DFT results

r2SCAN run on WTa5Cr2N8 in C2/m, spins ferromagnetic (remark: doubtful) finished: volume = 10.2 Å³ per atom